First-principles data

According to transition-state theory on r²SCAN+rVV10, the reaction GaCl3 → GaCl2* + Cl* at a full inhibitor layer of aniline (bound by aniline + OH* → C6H6N* + H2O; 4.2 per nm²) on a-HfO2 with a surface OH coverage of 6.7 per nm² (surface cell area 1.19 nm², p = 10 Pa) (remark: not checked against measurements; from a constrained structure, not a true saddle; one patch of a glass that a learned potential made; the constraint may raise the top; the product can fall back, so it assumes a further step that takes 1 s; with estimated vibrations) has a log10(net TOF / s⁻¹) at 150 °C, without competing reactions of -10.3, a log10(net TOF / s⁻¹) at 250 °C, without competing reactions of -10.9 and a log10(net TOF / s⁻¹) at 350 °C, without competing reactions of -11.3.
According to optB88-vdW//r²SCAN+rVV10, tetrakis(dimethylamido)hafnium adsorbed on clean (110) surface of tantalum (slab cell with a surface area of 1.23 nm²) (remark: not checked against measurements) has an adsorption energy for molecular (undissociated) adsorption, negative if favourable of -2.91 eV.
According to HSE06-D3(BJ)//r²SCAN+rVV10, the reaction O-H* + Cu(hfac)2 → O-Cu(hfac)* + Hhfac (Cu(hfac)2 = bis(hexafluoroacetylacetonato)copper) at a full inhibitor layer of (dimethylamino)trimethylsilane (bound by SiMe3(NMe2) + H* → SiC3H9* + C2H7N; 2.8 per nm²), less one molecule per cell, on a-SiO2 with a surface OH coverage of 4.1 per nm² (slab cell with a surface area of 1.45 nm²) (remark: not checked against measurements; an unconfirmed saddle; one patch of a glass that a learned potential made; the slab has a lower form) has a ΔE‡ relative to the separated reactants of 0.48 eV, an activation energy from the adsorbed state of 1.37 eV and a ΔE_TS, inhibited minus uninhibited surface, each at its best site of 0.83 eV.
According to rev-vdW-DF2//r²SCAN+rVV10, the reaction Si(OH)(OtBu)3 → Si(OtBu)3* + OH* (Si(OH)(OtBu)3 = tris(tert-butoxy)(hydroxy)silane) at a full inhibitor layer of (dimethylamino)trimethylsilane (bound by SiMe3(NMe2) → SiC5H14N* + ½ H2; 2.0 per nm²) on bare Mo(110) (1.54 nm² cell) (remark: not checked against measurements; a product has no bond to the surface, and might desorb; other bonds change too; the inhibitors move aside, over an unknown barrier) has an E(adsorbed products) − E(separated reactants) of -1.25 eV.
At the ωB97M-V//r²SCAN+rVV10 level, MoO2Cl2 adsorbed on a full inhibitor layer of butylsilane (bound by SiH3(nBu) + H* → SiC4H11* + H2; 2.7 per nm²), less one molecule per cell, on a-Al2O3 with a surface OH coverage of 7.2 per nm² (slab cell with a surface area of 1.11 nm²) (remark: not checked against measurements; one patch of a glass that a learned potential made; the slab has a lower form) shows an adsorption energy for molecular (undissociated) adsorption, negative if favourable of -0.74 eV.
At the transition-state theory on r²SCAN+rVV10 level, the reaction O-H* + Ru(C6H6)(chd) → O-Ru(chd)(C6H6·H)* (Ru(C6H6)(chd) = (benzene)(1,3-cyclohexadiene)ruthenium) on hydroxylated monoclinic ZrO2(-111) with 4.5 bridging OH nm⁻² (surface cell area 1.33 nm², p = 10 Pa) (remark: this method missed its lab check on sticking probabilities; a higher saddle may lie on the way; a lower path may exist; the product can fall back, so it assumes a further step that takes 1 s; with estimated vibrations) shows a log10(net TOF / s⁻¹) at 150 °C, without competing reactions of -18.2, a log10(net TOF / s⁻¹) at 250 °C, without competing reactions of -17.4, a log10(net TOF / s⁻¹) at 350 °C, without competing reactions of -17.1 and a log10(net TOF / s⁻¹) at 450 °C, without competing reactions of -16.8.
According to optB88-vdW//r²SCAN+rVV10, the reaction Hf(NMe2)4 → Hf(NMe2)3* + NMe2* (Hf(NMe2)4 = tetrakis(dimethylamido)hafnium) at a full inhibitor layer of butanethiol (bound by BuSH → C4H9S* + ½ H2; 6.1 per nm²) on clean (110) surface of tungsten (slab cell with a surface area of 1.48 nm²) (remark: not checked against measurements; from a constrained structure, not a true saddle) has a ΔE‡ relative to the separated reactants of 8.27 eV, an activation energy from the adsorbed state of 8.94 eV and a ΔE_TS, inhibited minus uninhibited surface, each at its best site of 11.23 eV.
According to rev-vdW-DF2//r²SCAN+rVV10, the reaction AlH3(NMe3) → AlH3* + NMe3* (AlH3(NMe3) = trihydrido(trimethylamine)aluminium) at a full inhibitor layer of aniline (bound by aniline → C6H6N* + ½ H2; 4.5 per nm²) on bare TiN(100) (1.78 nm² cell) (remark: not checked against measurements; a higher saddle may lie on the way; from a constrained structure, not a true saddle; its electronic state is in doubt; the inhibitors move aside, over an unknown barrier) has an activation energy from the adsorbed state of 2.64 eV.
At the transition-state theory on r²SCAN+rVV10 level, the reaction Ru(EtCp)2 → C14H17Ru* + H* (by C-H scission; Ru(EtCp)2 = bis(ethylcyclopentadienyl)ruthenium) on bare Pnma-NiSi(010) (b < a, c) (surface cell area 1.13 nm², p = 10 Pa) (remark: this method missed its lab check on sticking probabilities; a higher saddle may lie on the way; assumes that the H is carried off; crowded by its periodic images; the adsorbed molecule has a nearly broken bond; the slab has a lower form; with estimated vibrations) shows a log10(net TOF / s⁻¹) at 150 °C, without competing reactions of 2.4, a log10(net TOF / s⁻¹) at 250 °C, without competing reactions of 4.0, a log10(net TOF / s⁻¹) at 350 °C, without competing reactions of 4.1 and a log10(net TOF / s⁻¹) at 450 °C, without competing reactions of 4.1.
According to transition-state theory on rev-vdW-DF2//r²SCAN+rVV10, the reaction Ru(EtCp)2 → C14H17Ru* + H* (by C-H scission; Ru(EtCp)2 = bis(ethylcyclopentadienyl)ruthenium) at a full inhibitor layer of butyl(dimethylamino)dimethylsilane (bound by SiMe2(nBu)(NMe2) → SiC8H20N* + ½ H2; 1.3 per nm²), less one molecule per cell, on bare Cu(111) (1.48 nm² cell, gas at 10 Pa) (remark: not checked against measurements; an unconfirmed saddle; assumes that the H is carried off; the inhibitors move aside, over an unknown barrier; with estimated vibrations) has a log10(net TOF / s⁻¹) at 150 °C, without competing reactions of -8.0, a log10(net TOF / s⁻¹) at 250 °C, without competing reactions of -6.6 and a log10(net TOF / s⁻¹) at 350 °C, without competing reactions of -5.6.
According to transition-state theory on optB88-vdW//r²SCAN+rVV10, the reaction C2H5S* + H2O → C2H6S + OH* at a full inhibitor layer of diethyl sulfide (bound by Et2S → C2H5S* + C2H5*; 2.5 per nm²) on clean (0001) surface of ruthenium (surface cell area 1.57 nm², p = 10 Pa) (remark: r2SCAN+rVV10 missed its lab check on layers' densities and losses; the reference surface relaxed to a lower form) has an activation energy for reaction out of the adsorbed state from the Arrhenius equation at 250 °C of 0.85 eV, a log10[k(250 °C)/s⁻¹] for the adsorbed precursor state reacting of 4.1, a base-10 logarithm of the reverse rate coefficient in s⁻¹ at 250 °C of 12.3, a −k_B d ln k_des/d(1/T) of the gaseous product at 250 °C of 1.17 eV, a decadic logarithm of the rate constant for release of the gaseous product from the surface in s⁻¹ at 250 °C of 6.6 and a base-10 logarithm of the reactive sticking coefficient, 250 °C of -15.3.
According to r²SCAN+rVV10, the reaction Ru(dmbd)(CO)2* + H2 → RuH(dmbd)(CO)2* + H* (with that H on an atom that held the fragment) on amorphous MoO3 with 4.1 OH per nm² (a model of molybdenum's native oxide), carrying the product of Ru(dmbd)(CO)3 → Ru(dmbd)(CO)2* + CO (1.46 nm² cell) (remark: not checked against measurements; a structure isn't fully relaxed; from a constrained structure, not a true saddle; its electronic state is in doubt; one patch of a glass that a learned potential made; the precursor's own reaction is doubtful; the reference surface relaxed to a lower form) has a ΔE‡ relative to the separated reactants of 0.55 eV.
According to transition-state theory on HSE06-D3(BJ)//r²SCAN+rVV10, Mo(CO)6 adsorbed on Si(110), with one H on each top Si atom (1.25 nm² cell) (remark: not checked against measurements) has a decadic logarithm of the molecular desorption rate constant in s⁻¹ at 150 °C of 12.7.
At the transition-state theory on r²SCAN+rVV10 level, the reaction Mo(PhEt)2 → Mo(PhEt)* + PhEt (Mo(PhEt)2 = bis(ethylbenzene)molybdenum) on a-InGaZnO4 with a surface OH coverage of 6.9 per nm² (surface cell area 1.16 nm², p = 10 Pa) (remark: not checked against measurements; one patch of a glass that a learned potential made; the slab has a lower form) shows a −k_B d ln k_des/d(1/T) of the gaseous product at 250 °C of 0.49 eV, a log10(A_des / s⁻¹) for the gaseous product at 250 °C of 16.7 and a decadic logarithm of the rate constant for release of the gaseous product from the surface in s⁻¹ at 250 °C of 12.0.
According to rev-vdW-DF2//r²SCAN+rVV10, the reaction Ge-H* + MoCl5 → Ge-MoCl4* + HCl on Si0.5Ge0.5(100) surface in which each Si–Ge dimer has OH on Si and H on Ge, with the OH alternating between the two sides of the row (slab cell with a surface area of 1.22 nm²) (remark: r2SCAN+rVV10 missed its lab check on barriers; a higher saddle may lie on the way; an unconfirmed saddle; one random arrangement of the alloy) has an activation energy from the adsorbed state of 0.84 eV and a ΔE‡ relative to the separated reactants of -0.61 eV.
According to r²SCAN+rVV10, the reaction MoCl5 → MoCl4(Cl)* + Cl* (in which the surface's Si-Cl bond parts, with what it took from the surface in brackets) on β-Si3N4(0001) terminated with 6.0 Cl/nm² and 6.0 NH/nm² (slab cell with a surface area of 1.50 nm²) (remark: this method missed its lab check on barriers) has an activation energy from the adsorbed state of 1.83 eV and a ΔE‡ relative to the separated reactants of 1.44 eV.
At the r²SCAN+rVV10 level, tricarbonyl(cycloheptatriene)molybdenum adsorbed on model native oxide of W: a-WO3, 4.1 OH nm⁻² (slab cell with a surface area of 1.46 nm²) (remark: not checked against measurements; one patch of a glass that a learned potential made) shows an adsorption energy for molecular (undissociated) adsorption, negative if favourable of -0.95 eV.
At the HSE06-D3(BJ)//r²SCAN+rVV10 level, the reaction [C2H5O]* + Hf(NMe2)4 → NMe2* + [C2H5O]Hf(NMe2)3 (Hf(NMe2)4 = tetrakis(dimethylamido)hafnium) at a full inhibitor layer of ethanol (bound by EtOH + OH* → C2H5O* + H2O; 5.7 per nm²), less one molecule per cell, on wurtzite-type CoO(0001) surface with a bridging OH coverage of 5.7 nm⁻² (model of the native oxide of Co) (slab cell with a surface area of 1.40 nm²) (remark: not checked against measurements; from a constrained structure, not a true saddle) shows a ΔE‡ relative to the separated reactants of 0.38 eV and an activation energy from the adsorbed state of 1.10 eV.